Simulation summary

thermal ALD of W on W(110) using WF₆ and H₂O, doses: 10 Pa for 2 s then 100 Pa for 10 s, with 5 s purges by a mean-field microkinetic model on optB88-vdW//rev-vdW-DF2 (worse than guessing on published processes) (remark: this model missed its lab check; saturation is unsure, as dense layers rebuild the surface; no growth of W, with solid W17O47 favoured; that may be false, as this functional puts deposition too far uphill) => net W growth per cycle (100 °C) 0.00 atoms/nm², net W growth per cycle (200 °C) 0.00 atoms/nm², net W growth per cycle (300 °C) 0.00 atoms/nm², net W growth per cycle (400 °C) 0.00 atoms/nm²